We ran r2SCAN+D3 on titanium(III) oxide chloride in No. 59 and found that its Ti spin moment is 0.64 μB.
We ran GGA-PBEsol on YbNaS2 in No. 166 and found that its formation enthalpy is -1.61 eV atom⁻¹.